Simulation summary

La5Si2O12 (C2/m) | optB88-vdW (remark: doubtful: it includes the strain energy of another functional's geometry) | formation enthalpy -3.38 eV/atom
HfO2 (P42/nmc), -2.4% biaxial strain in the (100) plane | HSE06 | calculated band gap 6.23 eV; vs measured: unstrained HfO2 (phase not stated): band gap 5.9 eV
ScNi2Si2 (I4/mmm) | HSE06 | calculated band gap 0.00 eV
Sr2Au2CoO2S2 (I4/mmm) | vdW-DF | volume 18.2 Å³/atom